Computed values

[r2SCAN] RbEr₂Cu₃S₅ (rubidium erbium copper sulfide) (No. 63), (010) surface, top layer RbS₂, then 2 Cu, from the bulk band edges (remark: 4f levels left out): EA = 2.59 eV
[r2SCAN+rVV10 with HSE06 band edges] Tl₃SbS₃ (No. 160), F substitutional on S (F_S), at the allowed chemical potentials that minimize its formation energy: energy of formation for net charge +1 with the electron chemical potential at the VBM = -0.60 eV, energy of formation for net charge -1 with the electron chemical potential at the VBM = 2.41 eV
[r2SCAN] intermetallic MnAl₆ (001) surface (No. 63), top layer half a layer of Al, then Al: γ_surf = 1.53 J/m²
[r2SCAN+rVV10 with HSE06 band edges] Rb₂AgAs₃Se₆ (No. 14), Sr substitutional on Ag (Sr_Ag), at the allowed chemical potentials that minimize its formation energy (remark: further charges may be stable): formation energy with the Fermi level at midgap = 1.55 eV
[r2SCAN] La3BO3N2 (Pnma), (101) surface, ending in LaN over O, from the bulk band edges: EA = 1.98 eV
[r2SCAN with HSE06 band edges] YSiSe3 (P21/c), Si vacancy, in the growth that favours it most (remark: further charges may be stable): formation energy with the Fermi level at midgap = 1.51 eV
[HSE06] indium tellurate (In₂TeO₆) (No. 150), (101̄0) surface, top layer 2 O, then O, from the bulk band edges: EA = 6.22 eV
[r2SCAN+rVV10 with HSE06 band edges] Rb₂TbScTe₄ (rubidium terbium scandium telluride) (No. 10), Mg substitutional on Sc (Mg_Sc) (remark: further charges may be stable; 4f levels left out): acceptor ionization energy (0/−) = 0.07 eV, transition level ε(0/−) measured down from the CBM = 1.65 eV
[r2SCAN+rVV10] Bi₂GeS₄ (0001) surface (No. 166), top layer S, then Bi: E_cleav = 17.8 meV Å⁻², mean tensile surface stress (τ11 + τ22)/2 = 0.1 N/m
[HSE06] c-indium oxide, In vacancy (V_In) (remark: shallow levels aren't counted): minimum stable defect charge q = -3 e
[HSE06] wurtzite AlN (P63mc), C on N's site next to Zn on Al's site (remark: C_N–Zn_Al(+4) can rearrange into a lower defect; C_N–Zn_Al(+4) may not be converged): total magnetic moment in charge state +4 = 0 μB
[HSE06] 4H-silicon carbide, B substitutional on Si adjacent to a Sc substitutional on Si (B_Si–Sc_Si): total magnetic moment in charge state 0 = 0 μB, total magnetic moment in charge state -1 = 1 μB, total magnetic moment in charge state -2 = 0 μB
[r2SCAN+rVV10 with HSE06 band edges] Ag₂In₂SeS₃ (No. 5), S vacancy (V_S), site 2b, x/a = 0, y/b = 0.25, z/c = 0.5 (remark: further charges may be stable): transition level ε(2+/0) measured from the VBM = 0.19 eV, transition level ε(2+/0) measured down from the CBM = 1.15 eV
[r2SCAN] cubic BaTiO3 (Pm-3m), (100) surface, ending in TiO2 over BaO, from the bulk band edges: EA = 4.87 eV; vs measured: BaTiO3 (phase not stated): electron affinity = 3.82 eV (conduction band minimum relative to vacuum)
[r2SCAN with HSE06 band edges] MgZn₇Se₈ (magnesium zinc selenide) (No. 216), N substitutional on Se (N_Se), 16e site, x = 0.13, y = 0.13, z = 0.13, in the growth limit that most favours the defect (remark: further charges may be stable): energy of formation for net charge +1 with the electron chemical potential at the VBM = 2.94 eV, energy of formation for net charge 0 with the electron chemical potential at the VBM = 2.61 eV, energy of formation for net charge -1 with the electron chemical potential at the VBM = 2.77 eV
[r2SCAN+rVV10 with HSE06 band edges] Al4Sb3As (P-43m), Co on Al's site, in the growth that favours it most: formation energy with the Fermi level at midgap = 1.84 eV
[HSE06] hafnon (hafnium silicate), F substitutional on O adjacent to the O vacancy (F_O–V_O): metastable transition level ε(3+/2+) measured from the VBM = 4.17 eV, metastable transition level ε(3+/2+) measured down from the CBM = 3.07 eV, metastable transition level ε(2+/+) measured from the VBM = 2.29 eV, metastable transition level ε(2+/+) measured down from the CBM = 4.95 eV, metastable transition level ε(+/0) measured from the VBM = 5.66 eV, metastable donor ionization energy (+/0) = 1.58 eV
[HSE06] AgBF4 (Pnma), (100) surface, ending in F over Ag, from the bulk band edges: EA = 2.97 eV
[HSE06] spurrite (Ca₅Si₂O₈(CO₃)), (101̄) surface, top layer 2 Ca, then CaO₂, from the bulk band edges: EA = -0.65 eV
[r2SCAN+rVV10 with HSE06 band edges] KSb (potassium antimonide) (No. 14), O substitutional on Sb (O_Sb), 4e site, x = 0.32, y = 0.6, z = 0.29, in the growth limit that most favours the defect: formation energy with the Fermi level at midgap = 1.74 eV
[r2SCAN with HSE06 band edges] La2SiO5 (P21/c), interstitial Si (remark: further charges may be stable): emission bandwidth at room temperature for hole capture by a center of charge 0 = 0.60 eV
[HSE06] Ba₂SrO₃ (barium strontium oxide) (No. 70), (010) surface, top layer Ba₂SrO₃, then Ba₂SrO₃, from the bulk band edges: valence band maximum below the vacuum level = 4.08 eV
[HSE06] Sr3CaMn2O8 (P4mm), (001) surface, ending in O over Sr, MnO2 and Sr, from the bulk band edges: EA = 2.14 eV
[r2SCAN+rVV10] Pb6O4(BO3)(NO3) (Pmmn), (010) surface, ending in Pb over Pb and 2 O: mean tensile surface stress (τ11 + τ22)/2 = -0.2 N/m